Simulation summary

Q: What does DFT (r2SCAN) give for CuRh5W4 (space group Pmmm)?
A: The formation energy is -0.13 eV per atom.

Task: estimate the r²SCAN shifted to the HSE06 gap result for wurtzite AlP (space group P63mc).
Answer: onset of direct absorption at 1 per μm 3.92 eV, computed onset above band gap 1.25 eV, onset of direct absorption at 10 per μm 4.10 eV, direct absorption at 589 nm 0.00 per μm and efficiency of an ideal solar cell 0.5 μm thick by direct absorption 0.2 %